Simulation summary

H_i defect in amorphous In-W oxide, cation ratio In:W = 5:1 (165-atom supercell, sample 3) was studied in DFT (r2SCAN) (remark: a learned potential made the glass; not checked against measurements), where its mean energy over all O sites, relative to the most stable form found (charge +1) equals 0.77 eV and its standard deviation of the energy over all O sites (charge +1) equals 0.37 eV.
interstitial H in amorphous In2O3 (in cells of 150 atoms) (150-atom supercell, sample 5) was studied in DFT (r2SCAN) (remark: a learned potential made the glass; not checked against measurements), where its mean energy over all O sites, relative to the most stable form found (charge +1) equals 0.82 eV and its standard deviation of the energy over all O sites (charge +1) equals 0.35 eV.